Computed values

Co on a Ni site at the Σ7 (321)[-111] symmetric tilt grain boundary of CsCl-structured NiAl, solute at the most compressed Ni site of the GB, 1 atom per 0.92 nm²
functional: DFT (r2SCAN)
remark: not checked against measurements
E_seg relative to a substitutional site in bulk NiAl (negative if bound): 0.15 eV